DFT results

Within MS-PBEl, orthorhombic PbCd₃Se₂Te₂ (Amm2, No. 38) is found to have a hole effective mass (harmonic mean over directions) of 0.685 m0.
Within r2SCAN, triclinic ordered MoAs₀.₂₅P₁.₇₅ (P1, No. 1) is found to have a formation energy per atom of -0.52 eV per atom.
Within HSE03, the (11-20) surface of GaAlAsSb (R3m) (4.2 Å film) is found to have a calculated minimum direct band gap of 2.082 eV.
Within HSE06, zinc-site phosphorus in tetragonal Cu₂ZnSnS₄ (I4̄, No. 82) (on 1 of 4 sublattice sites) is found to have a substitution energy E_sub of 4.20 eV.
Indium-site germanium (9-fold site) in orthorhombic La₅In₃O (Fmmm, No. 69) (on 1 of 12 sublattice sites) was studied in r2SCAN (remark: doubtful: the average over energy may be far from the value at the Fermi level itself, and can even change the other way), where its density of states within about 0.4 eV of the Fermi energy equals 0.848 states/eV per atom.
Mn9Si2Ge (P-3m1) was studied in r2SCAN, where its bulk modulus B equals 68 GPa.
Within PBEsol, tin-site lithium in cubic Ti₃Sn (Pm3̄m, No. 221) (on 1 of 8 sublattice sites) is found to have a density of states within about 0.4 eV of the Fermi energy of 1.400 states/eV per atom.
Aluminum-site zinc (12-fold site) in tetragonal ZrRhAl₅ (P4/mmm, No. 123) (10% Zn-doped) was studied in r2SCAN, where its unit-cell edge length a equals 4.170 Å, its unit cell dimension c equals 6.733 Å, its mean dopant-site bond length (CN = 12) equals 2.901 Å and its relative change in mean atomic volume equals -0.675 %.
Within HSE06, a (112̄0) slab of trigonal ordered Ba₀.₅Sr₀.₅PdP (P3̄m1, No. 164) (6.2 Å thick) is found to have a density of states within about 0.2 eV of the Fermi energy of 0.414 states/eV per atom.
Within PBEsol, germanium-site silicon (next to 5 Ge, 2 Mo and 3 W) in orthorhombic ordered W₀.₂Mo₀.₈Ge₂ (Fmmm, No. 69) (on 1 of 30 sublattice sites) is found to have a substitution energy E_sub of -0.47 eV.
A (100) slab of tetragonal Pd₂Si (P4/nmm, No. 129) (3.7 Å thick) was studied in TM (remark: doubtful: it includes the strain energy of another functional's geometry), where its surface energy equals 1.65 J/m^2.
hexagonal RhCo₇ (P6̄m2, No. 187) was studied in SOGGA, where its density of states within about 0.4 eV of the Fermi energy equals 1.101 states/eV per atom, its spin polarization near EF equals -30.58 % and its largest local spin magnetic moment μ_spin equals 1.709 μB.
A neutral indium-site vacancy (site 2 of 4) in triclinic In₄GaBAs₆ (P1, No. 1) (pure-element reservoirs, 36-atom supercell) was studied in PBEsol, where its energy of formation equals 2.45 eV.
Copper-site phosphorus in delafossite CuAlO₂ (R3̄m, No. 166) (on 1 of 13 sublattice sites) was studied in r2SCAN+D3(BJ), where its total magnetization of the cell equals 2 μB and its largest local spin magnetic moment μ_spin equals 0.326 μB.
monoclinic ordered Hf₀.₇₅Zr₀.₂₅S₂ (Cm, No. 8) was studied in rev-vdW-DF2, where its formation energy per atom equals -1.72 eV per atom.
Within optB86b-vdW, Ge4SeTe3 (P2/c) (remark: doubtful: it includes the strain energy of another functional's geometry) is found to have a formation energy per atom of -0.15 eV per atom.